{"compound": "SrRhPdP2", "space_group": "I-4m2", "system": "(100)-oriented surface, 4.1 Å thin film", "method": "r²SCAN", "specific surface energy [J/m2]": 0.85}
{"compound": "ZrTaW2C4", "space_group": "P2_1/m", "system": "(010)-oriented surface, 6.2 Å thin film", "method": "PET-OMAD-S (machine-learned potential)", "specific surface energy [J/m2]": 3.01}
{"compound": "Pd2Ni", "space_group": "I4/mmm", "system": "(100)-oriented surface, 6.8 Å thin film", "method": "SevenNet-0 (machine-learned potential)", "specific surface energy [J/m2]": 1.56}
{"compound": "NiAlNO", "space_group": "P4/nmm", "system": "(101)-oriented surface, 12.5 Å thin film", "method": "HSE12s", "remark": "doubtful: it includes the strain energy of another functional's geometry", "specific surface energy [J/m2]": 0.67}
{"compound": "La6PS5", "space_group": "C2/m", "system": "(010) surface, 18.6 Å film", "method": "r2SCAN+SOC", "remark": "doubtful: it includes the strain energy of another functional's geometry", "specific surface energy [J/m2]": 1.02}
{"compound": "SrLa2Sn2", "space_group": "P4/mbm", "system": "(100) surface, 9.0 Å film", "method": "SG4", "remark": "doubtful: it includes the strain energy of another functional's geometry", "specific surface energy [J/m2]": 0.88}
{"compound": "Tl3SeF", "space_group": "P2_1/m", "system": "(100)-oriented surface, 15.2 Å thin film", "method": "PET-MAD-S 1.6 (machine-learned potential)", "specific surface energy [J/m2]": 0.21}
{"compound": "anticotunnite Mg2Si", "system": "(010)-oriented surface, 8.3 Å thin film", "method": "vdW-DF2", "remark": "doubtful: it includes the strain energy of another functional's geometry", "specific surface energy [J/m2]": 0.67}